First-principles data

Zr2Pd9Bi (P4/mmm) | r²SCAN | G: 63.6 GPa | Young's modulus E: 169 GPa | Poisson's ratio: 0.33 | mass density: 11.4 g/cm^3 | bulk modulus of elasticity: 164 GPa | elastic anisotropy index Aᵁ: 0.18
MnGeO (Pmn21) | r²SCAN | G: 50.9 GPa | Young's modulus E: 129 GPa | Poisson's ratio: 0.27 | mass density: 5.81 g/cm^3 | bulk modulus of elasticity: 92.1 GPa | elastic anisotropy index Aᵁ: 0.23